With DFT-PBEsol, we obtain for the (10-10) Al2Cu surface [P-3m1, no. 164] (12.3 Å thick) an electronic density of states near the Fermi level (within about 0.2 eV) of 0.347 states/eV per atom.
Calculations on the (010) NaLiH4N2 surface [Fdd2, no. 43] (10.5 Å thick) with HSEsol yield a calculated smallest valence-to-conduction band gap at the same k-point of 3.572 eV.